We ran ωB97X-D3(BJ) on gaseous IrOCl4 (name: tetrachlorooxoiridium) and found that its zero-point energy is 0.241 eV, its lowest harmonic wavenumber is 86 cm-1 and its highest harmonic wavenumber is 1044 cm-1.
We ran ωB97X-D3(BJ) on gaseous GaCl3(NHMe2)⁺ (doublet, in loosely held pieces, cation of: trichloro(dimethylamine)gallium) and found that its zero-point energy is 2.602 eV.
When gaseous SiHCl⁺ (doublet, cation of: chlorosilylene) is calculated with ωB97X-D3(BJ), the zero-point energy is 0.214 eV.
When gaseous Fe(CO)3⁻ (doublet, anion of: tricarbonyliron) is calculated with ωB97X-D3(BJ) (remark: a ground state's spin is unsure), the zero-point energy is 0.636 eV, the lowest harmonic wavenumber is 49 cm-1 and the highest harmonic wavenumber is 2024 cm-1.
We ran ωB97X-D3(BJ) on gaseous Si(CF3)3⁺ (singlet, rearranged, cation of: tris(trifluoromethyl)silicon) and found that its zero-point energy is 1.179 eV.
We ran ωB97X-D3(BJ) on gaseous SiMe(OMe)⁻ (doublet, anion of: methoxo(methyl)silicon) (remark: more diffuse functions might bind the anion more; the ion is at best metastable) and found that its zero-point energy is 2.096 eV.
When gaseous SiCl(OH) (name: chloro(hydroxo)silicon) is calculated with ωB97X-D3(BJ), the zero-point energy is 0.425 eV.
We ran ωB97X-D3(BJ) on gaseous RuI2(CO) (name: carbonyldiiodoruthenium) and found that its zero-point energy is 0.264 eV, its lowest harmonic wavenumber is 24 cm-1 and its highest harmonic wavenumber is 2158 cm-1.
When gaseous SiF(NH2)2⁺ (singlet, cation of: diamidofluorosilicon) is calculated with ωB97X-D3(BJ), the zero-point energy is 1.556 eV, the lowest harmonic wavenumber is 258 cm-1 and the highest harmonic wavenumber is 3665 cm-1.
When gaseous C6H6⁺ (doublet, cation of: benzene) is calculated with ωB97X-D3(BJ), the zero-point energy is 2.688 eV.
When gaseous AlH(NHtBu)⁺ (singlet, cation of: (tert-butylamido)hydridoaluminium) is calculated with ωB97X-D3(BJ), the zero-point energy is 3.962 eV.
We ran ωB97X-D3(BJ) on gaseous SbH2(NCO)⁺ (doublet, cation of: dihydrido(isocyanato)antimony) and found that its zero-point energy is 0.738 eV, its lowest harmonic wavenumber is 86 cm-1 and its highest harmonic wavenumber is 2351 cm-1.
We ran ωB97X-D3(BJ) on gaseous IrO4⁻ (triplet, anion of: iridium tetroxide) and found that its zero-point energy is 0.289 eV, its lowest harmonic wavenumber is 207 cm-1 and its highest harmonic wavenumber is 949 cm-1.
We ran ωB97X-D3(BJ) on gaseous SiCl2(OiPr)⁻ (singlet, anion of: dichloro(isopropoxo)silicon) and found that its zero-point energy is 2.771 eV.
When gaseous GaCl(NMe2)2 (name: chlorobis(dimethylamido)gallium) is calculated with ωB97X-D3(BJ), the zero-point energy is 4.534 eV.
We ran ωB97X-D3(BJ) on gaseous W(NH2) (name: amidotungsten) (remark: a ground state's spin is unsure) and found that its zero-point energy is 0.658 eV.